Within r2SCAN+rVV10, the reaction O-Mo(NtBu)2(NMe2)* + H2O → O-Mo(NtBu)(NHtBu)(NMe2)(OH)* (addition across a double bond; following O-H* + Mo(NtBu)2(NMe2)2 → O-Mo(NtBu)2(NMe2)* + HNMe2; the grafted Mo is bonded to one O of the surface) on α-cristobalite SiO2(101) with 4.9 single silanols per nm² (1.63 nm² cell) (remark: not checked against measurements) is found to have a ΔE_ads before reaction (negative if bound) of -0.76 eV, a ΔE_rxn from the separated reactants to the product of -0.61 eV and a reaction energy at the most stable site found, from separated reactants to product of -0.78 eV. the reaction Ru(EtCp)(dmpd)* → Ru(dmpd)* + (EtCp)* on Ru(10-15) precovered with 1.2 (EtCp) per nm² (1.69 nm² cell, dmpd: 2,4-dimethylpentadienyl) was studied in rev-vdW-DF2 (remark: this method missed its lab check on clean surfaces' barriers; the barrier may be far too high, as the path may not begin at the reactant's lowest pose; the saddle is mainly another motion than the bond's breaking), where its activation energy from the adsorbed reactant equals 1.08 eV and its ETS relative to the gas-phase reactant equals -2.69 eV. Within DD-r2SCAN, the Mg_Al–Mg_Al complex in theta-aluminum(III) oxide (ground-state configuration in each charge state) (remark: the pair may not be bound; the supercell may bias an open shell's anisotropy; not checked against measurements) is found to have a dΔE_f/dε for (001) in-plane biaxial strain (positive in tension), q = -1, εF = 0 at the VBM of -263 meV/% and a first derivative of the defect formation energy with respect to tensile strain, [100] uniaxial stress, q = -1, Fermi level pinned at the top of the valence band of -52 meV/%. Within PBE0-D3(BJ)//ωB97X-D3(BJ), the gas-phase reaction Mo(MeCp)(CO)(NO) + SiF(OH)(OSiH3)2 → MoH(OSiF(OSiH3)2)(MeCp)(CO)(NO) (second reactant: a molecular model of a silanol beside a fluoride; surface modeled: silica) (remark: not checked against measurements; the path may end in a higher isomer of the product) is found to have an enthalpy of reaction at 298 K of -125.7 kJ mol⁻¹. The reaction N-H* + ZrCl4 → N-ZrCl3* + HCl (first ligand exchange) on AlN(10-10) with NH2 and H coadsorbed on all surface Al and N sites, respectively (one per site) (0.93 nm² surface cell) was studied in r2SCAN+rVV10 (remark: other bonds change too), where its top of the slab's occupied states referenced to vacuum after the step once any gaseous product has left equals -6.60 eV, its slab LUMO energy relative to vacuum after the reaction step (any gaseous product removed) equals -3.01 eV and its outward dipole moment change Δμ per cell after the reaction step, relative to the surface before it, excluding any gas-phase product equals -0.88 e Å. The band of the O-H stretch of hydrogen-bonded OH bonded to two Hf (one mode per cell) at the reacting site before the step O-H* + HfCl4 → O-HfCl3* + HCl on a-HfO2 with 6.7 surface OH sites per nm² (1.2 nm² supercell) was studied in r2SCAN+rVV10 (remark: such values missed their lab check in r2SCAN+rVV10; one small patch, and a learned potential made the glass; rough for a hydrogen-bonded group), where its anharmonic vibrational frequency in the Morse approximation equals 3313 1/cm. An In atom (bonded to 6 O at 2.04 to 2.41 Å) in amorphous oxide with a metal composition of In:Ga:Zn = 5:1:3 (non-defective cell, melt-quench realization 5) was studied in r2SCAN (remark: such values missed their lab check, which had only other elements; a learned potential made the glass), where its C_Q(¹¹⁵In) equals 294 MHz and its EFG tensor asymmetry equals 0.78. An Al atom (bonded to O and 2 C, and to As of the surface) of intact adsorbed AlMe2(OiPr) on pristine GaAs (110) facet (0.74 nm⁻² coverage) was studied in r2SCAN ΔSCF on r2SCAN+rVV10 geometries (remark: its lab check passed, but had no case like this; its calibration, in a metal, may not carry over), where its Al 2p3/2 binding energy (referenced to the vacuum level of the adsorbate-free surface, calibrated to one measured line) equals 78.08 eV. an N vacancy near the SiO2/polar-Al0.25Ga0.75N interfaces (5.9 Å into the Al0.25Ga0.75N from interface 2, the N face, (000-1), of Al0.25Ga0.75N against SiO2, total charge +1, reaction: the N vacancy + H2 → 2 H on its cations) was studied in HISS (remark: one path at one site in one model; the H2 is bound to the site; not checked against measurements), where its reverse reaction barrier equals 2.46 eV. Within ωB97X-D3(BJ), gaseous Sb(SMe)3⁺ (doublet, cation of: tris(methanethiolato)antimony) is found to have a shortest Sb–S bond length (central atom to ligand) of 2.340 Å, a maximum centre-to-ligand Sb–S distance of 2.451 Å, a θ_min(S–Sb–S) of 69 ° and a maximum S–Sb–S valence angle of 99 °. Within DLPNO-CCSD(T)/CBS//B3LYP-D4 plus ωB97M-V/SMD solvation, the aqueous oxidation of the Si-Si bond of SiF3-SiH2F (a cluster model of silicon) by H2O2 (3 further explicit waters, etchant at 1 mol/L, multistep oxidation) (remark: this method missed its lab check) is found to have a G(reactant complex) − G(separated reactants) at 25 °C of 21.3 kJ mol⁻¹, a G_rel of the 1st TS (forming Si–O bond, 25 °C, zero at separated reactants) of 27.4 kJ mol⁻¹, a Gibbs free energy change from the isolated reactants to the first intermediate, in which the bond remains intact, at 25 °C of 18.8 kJ mol⁻¹, a Gibbs energy ΔG of transition state 2 (transfer of hydrogen) relative to the infinitely separated reactants at 25 °C of 29.2 kJ mol⁻¹, a ΔG of INT2 relative to the separated reactants (bond intact, 25 °C) of 29.7 kJ mol⁻¹ and a Gibbs energy of the third transition state relative to the separated reactants (2 Si-O bonds form, Si-Si breaks, O-O breaks and H transfer, 25 °C) of 44.1 kJ/mol. Within r2SCAN ΔSCF on r2SCAN+rVV10 geometries, an F atom (bonded to Si of the surface; one of 2 alike) of reacted F2 (split into 2 × F (on Si)) on clean (0001) surface of β-Si3N4 (0.67 nm⁻² coverage) (remark: not checked against measurements; the surface is metastable, as it has a lower form; other products may be lower) is found to have a BE(F 1s) − BE(F 1s, F bonded to F in F2 gas) of -5.62 eV, a F 1s core-level shift in the initial-state approximation (referenced to F bonded to F in gas-phase F2) of -3.25 eV and a core-hole relaxation part of ΔEB(F 1s) w.r.t. F bound to a neighbouring F in gas-phase F2 of -2.37 eV. An ordered monolayer of the alcohol C10H5F17O (R-OH → RO* + H*, R = 1H,1H,2H,2H-perfluorodecyl, H* on a surface anion) on adsorbate-free GaN(10-10) was studied in optB88-vdW on rev-vdW-DF2 geometries (remark: not checked against measurements; a small difference, which magnifies errors), where its reaction energy per additional molecule as coverage goes from 2.03 to 2.43 nm⁻² (negative if favourable) equals -3.1 eV and its reaction energy per additional molecule as coverage goes from 2.43 to 3.04 nm⁻² (negative if favourable) equals -3.9 eV. K substituting for Ti in orthorhombic titanium disilicide (Fddd) was studied in r2SCAN (remark: not checked against measurements), where its K impurity formation energy, referenced to bulk K and bulk Ti equals 7.55 eV. Within r2SCAN, an O atom (bonded to 2 In and 2 Zn; 3.85 Å from the defect) at an O vacancy holding one H (charge -1; as H on metal; the missing O was bonded to 2 In, 1 Ga and 1 Zn; nearest metals In at 1.7 Å, Zn at 2.2 Å, Ga at 2.3 Å, In at 3.1 Å and Ga at 3.4 Å) in amorphous In-Ga-Zn oxide (In:Ga:Zn = 2:3:1) (remark: such values missed their lab check; a learned potential made the glass; it may ionize in a larger cell; metals trap two of the electrons, and in HSE06 such forms are almost never as stable as charge +1) is found to have a ¹⁷O quadrupolar coupling constant C_Q of 2.03 MHz and an EFG tensor asymmetry of 0.08. the aqueous cleavage of the Hf-O bond of HfF3-OHf(OH)3 (a cluster model of HfO2) by F⁻ (3 further explicit waters, etchant at 1 mol/L, a path on which the metal first binds the new group) was studied in r2SCAN-D4/SMD//B3LYP-D4 (remark: this method missed its lab check; the metal has fewer neighbors than in many solids, so may react far more easily than its film; the metal may hold too few waters; ωB97M-V's barriers on metals are below measured ones; forms with a further bridge, which can be much lower, were left out), where its Δ‡G at 25 °C (greatest increase from the reactants or any preceding local minimum) equals 67.5 kJ mol⁻¹ and its log10(k_Eyring/s⁻¹) per bond at 25 °C with 1 mol/L etchant equals 1.0. An O atom (neighbours Zn at 2.07 Å (which has 4 O), In at 2.20 Å (5 O), In at 2.21 Å (6 O), In at 2.27 Å (5 O)) in amorphous InZnO_x (In/Zn = 5/1) (defect-free, melt-quenched sample 3, broadened by 1 eV, energy scale aligned to the experimental peak of ZnO) was studied in r2SCAN with a full core hole (remark: such values missed their lab check; a learned potential made the glass), where its O K-edge absorption onset at a cross section of 0.25 Mb equals 531.46 eV, its center of mass of the O K-edge XAS spectrum between 528 and 548 eV equals 538.08 eV, its E_peak (O K-edge XAS, peak 1 of 3) equals 532.9 eV, its O K-edge absorption peak energy (2nd of 3 peaks) equals 535.5 eV and its O K-edge absorption peak energy (3rd of 3 peaks) equals 538.5 eV. Within HSE06 band edges on the r2SCAN+rVV10 line-up, a short-circuited capacitor of (100)-oriented tetragonal Hf0.5Zr0.5O2 (space group P42/nmc) with (001)-oriented nickel electrodes (8 cation planes thick, ordered alloy, clamped to the polar phase's lattice, pseudocubic indices, fourfold axis in the plane along the polar phase's long axis, fcc Ni strained to fit the film, abrupt single-domain model) (remark: this method missed its lab check) is found to have a two-interface average electron barrier Φe of 1.65 eV and a valence band offset to the electrode Fermi level, averaged over both interfaces of 4.34 eV. Within r2SCAN, cleavage on the (100) plane of HfC (Fm-3m) (cut between atomic planes 2.32 Å apart, with Hf and C outermost on both sides) (remark: not checked against measurements) is found to have an ideal work of separation to form two surfaces relaxed with (1×1) periodicity of 3.73 J m-2, an unrelaxed cleavage energy (total for both faces) of 3.93 J m-2, a peak tensile stress in unrelaxed cleavage of 30.4 GPa, a separation δ at maximum traction of 0.45 Å and a rigid decohesion energy per bond crossing the cleavage plane of 1.32 eV. Within HSE06 on r2SCAN geometries, a Ga atom (bonded to 4 O; to 5 O without the defect; 2.33 Å from the defect) at interstitial H (charge +1; as a hydroxyl; nearest metals Ga at 2.3 Å, Ga at 2.3 Å, Zn at 2.4 Å, Ga at 2.7 Å and Zn at 3.0 Å) in amorphous GaZnO_x (Ga/Zn = 1/1) (remark: such values missed their lab check; a learned potential made the glass; includes a lasting rearrangement of the glass) is found to have a quadrupole interaction constant C_Q of the ⁷¹Ga nucleus of 25.8 MHz. the gas-phase formation of WH4Cl and SiH3Cl from WH3Cl2 and SiH4 via ligand exchange was studied in transition-state theory with Eckart tunneling on ωB97M-V//ωB97X-D3(BJ) (remark: not checked against measurements; strong spin-orbit coupling is left out), where its base-10 logarithm of the limiting high-pressure rate constant k∞ in cm³ molecule⁻¹ s⁻¹ at 100 °C equals -23.2, its base-10 logarithm of the limiting high-pressure rate constant k∞ in cm³ molecule⁻¹ s⁻¹ at 200 °C equals -21.1, its base-10 logarithm of the limiting high-pressure rate constant k∞ in cm³ molecule⁻¹ s⁻¹ at 300 °C equals -19.7 and its base-10 logarithm of the limiting high-pressure rate constant k∞ in cm³ molecule⁻¹ s⁻¹ at 400 °C equals -18.7. Within LAK on r2SCAN geometries, InAlP2 (space group P-4m2) with 12.5% of the Al atoms replaced by C (1.4×10²¹ cm⁻³) (ordered alloy, neutral dopants (periodic supercell), pristine r2SCAN lattice, site symmetry Cs, spin-orbit coupling excluded) (remark: not checked against measurements; another form is close in energy, and other methods may prefer it; the valence band edge is ill-defined) is found to have a shift on doping of the fourth-lowest level into which the valence band edge splits (majority spin) of 0.611 eV and a spectral weight of the fourth-lowest level into which the valence band edge splits (majority spin) of 21 %. The Mg_C–Sn_C complex in cubic diamond (carbon) (charge -2, atom: C with 2 C at 1.42 Å, 1 Mg at 1.81 Å and 1 Sn at 2.04 Å, 1.7 Å from the defect) was studied in r2SCAN ΔSCF (remark: such values missed their lab check; one k-point can split like atoms by about 0.3 eV), where its C 1s core-level binding energy shift from the defect-free crystal equals -6.86 eV, its initial-state component of the carbon 1s XPS chemical shift, referenced to the defect-free host equals -6.38 eV and its final-state term of the C 1s CLS (referenced to the defect-free bulk) equals -0.48 eV. Within RPBE//rev-vdW-DF2, the elementary step CH3OH* → CH3O* + H* on EtCp-covered Rh(111) (1.9 EtCp nm⁻²) (1.57 nm² surface supercell) (remark: not checked against measurements) is found to have an energy of reaction with all species adsorbed separately of 0.42 eV. Within r2SCAN+rVV10, Sn(NMe2)4 adsorbed on bare bixbyite In2O3(111) (not dissociated, surface concentration 0.56E14 cm-2) (remark: not checked against measurements; a bond of the surface opens) is found to have an adsorbate binding energy Eb (more negative = stronger binding) of -3.16 eV. Rhenium diffusing interstitially in cubic columbium carbide (NbC) (Fm-3m, cubic) was studied in RPBE on r2SCAN geometries (remark: not checked against measurements; the ideal crystal is unstable in this method), where its migration barrier in all three dimensions equals 0.79 eV and its solution energy at the highest saddle point, relative to bulk Re equals 9.71 eV. The reaction O-H* + TiCp(NMe2)3 → O-Ti(NMe2)3* + CpH (first ligand exchange) on hydroxylated anatase TiO2(001) surface with a terminal OH density of 4.7 nm⁻² (surface cell area 1.28 nm²) was studied in r2SCAN+rVV10, where its ZPE correction to the transition state energy, referenced to the separated reactants equals -0.14 eV and its zero-point correction to ΔE_rxn, from the separated reactants to the separated products equals -0.07 eV. Within r2SCAN ΔSCF on r2SCAN+rVV10 geometries, a C atom (bonded to 3 H and Si; one of 3 alike) of intact adsorbed SiMe3Cl on fluorinated wurtzite ZnO(10-10), with 11.9 F per nm² (coverage 0.75 per nm²) (remark: its lab check passed, but had no case like this; the surface is metastable, as it has a lower form; at best metastable, as a reacted form is lower; a bond of the surface opens) is found to have a C 1s binding energy (referenced to the vacuum level of the adsorbate-free surface, calibrated to one measured line) of 290.71 eV. Si-C scission in SiF3-CH2Cl by H3O⁺-mediated hydrolysis in water, modelling a low-k film before or after plasma exposure (extra explicit waters: 3, etchant: 1 M, mechanism: associative) was studied in PBE0-D3(BJ)/SMD//B3LYP-D4 (remark: this method missed its lab check; probably too high, as the hydronium must stay beside the bond), where its Δ‡G at 25 °C (greatest increase from the reactants or any preceding local minimum) equals 174.0 kJ mol⁻¹ and its log10(k_Eyring/s⁻¹) per bond at 25 °C with 1 mol/L etchant equals -17.7. the gas-phase silylation Ni(CH2CHCH2)Cp + SiHCl3 → Ni(SiCl3)Cp + CH3CHCH2 was studied in r2SCAN-D4//ωB97X-D3(BJ) (remark: not checked against measurements; a ground state's spin is unsure), where its enthalpy of reaction at 298 K equals 71.4 kJ mol⁻¹. The Sc_Si–Sc_Si complex in 4H-carborundum (4H polytype, charge -1, spin 1/2, on the quasi-cubic site of Si and the quasi-cubic site of Si, about C1 symmetry, nucleus: Sc with 4 C at 2.09 to 2.14 Å, part of the defect, 2.09 Å from the atom with the most spin) was studied in HSE06 (remark: not checked against measurements), where its e²qQ/h of ⁴⁵Sc equals -12.8 MHz and its asymmetry parameter of the electric-field-gradient (EFG) tensor equals 0.63. Within PBE0-D3(BJ)//ωB97X-D3(BJ), the reaction WCl5(thf)(g) + e⁻ → WCl4(thf)(g) + Cl⁻(g) (thf: tetrahydrofuran) (remark: not checked against measurements) is found to have a reaction threshold energy from thermochemistry at 0 K of -0.69 eV.